Calculated properties

## hexagonal Ti2Al (P6_3/mmc)
r2SCAN results
magnetic moment per atom: 0.00 μB per atom

## cubic CdSc2Se4 (Fd-3m)
HSE06 results
magnetic moment per atom: 0.00 μB per atom

## orthorhombic Ca23NiGe4O32 (Cmmm)
HSE06 results
remark: the magnetic order is undecided
magnetic moment per atom: 0.03 μB per atom

## rhombohedral CdIn2Ga2P4Se (R3m)
r²SCAN+rVV10 results
magnetic moment per atom: 0.00 μB per atom

## La3Cu2 (I4/mmm)
r2SCAN results
magnetic moment per atom: 0.13 μB per atom

## hexagonal Zr2Fe3Si (P6_3/mmc)
r2SCAN results
magnetic moment per atom: 0.74 μB per atom

## orthorhombic BaV3O6 (Immm)
r2SCAN results
remark: the magnetic order is undecided
magnetic moment per atom: 0.40 μB per atom

## cubic Ni3Zn (Pm-3m)
r²SCAN+rVV10 results
magnetic moment per atom: 0.36 μB per atom

## Ca2ZnSeS2 (Cmc21)
HSE06 results
magnetic moment per atom: 0.00 μB per atom

## tetragonal V2WO6 (P4_2/mnm)
r2SCAN results
magnetic moment per atom: 0.00 μB per atom

## CsCl-type GdCd (Pm-3m)
r2SCAN results
magnetic moment per atom: 3.93 μB per atom

## hexagonal Sc2CBi (P6_3/mmc)
r²SCAN+rVV10 results
magnetic moment per atom: 0.00 μB per atom

## hexagonal ScBe5 (P6/mmm)
r2SCAN results
magnetic moment per atom: 0.00 μB per atom

## orthorhombic Fe3NiP2 (Pmc2_1)
r2SCAN results
remark: the magnetic order is undecided
magnetic moment per atom: 0.68 μB per atom

## CrB-type LaGa (Cmcm)
r²SCAN+rVV10 results
remark: the magnetic order is undecided
magnetic moment per atom: 0.06 μB per atom

## hexagonal Bi2Ge2Te5 (P-3m1)
r²SCAN+D4 results
magnetic moment per atom: 0.00 μB per atom